Computed values

[r²SCAN+rVV10 with HSE06 band edges] aluminum telluride (Al2Te5) [#12], Sb_Te defect, 2a position with (x, y, z) = (0, 0, 0): full width at half maximum of the emission band at 300 K for hole capture at charge -1 = 0.26 eV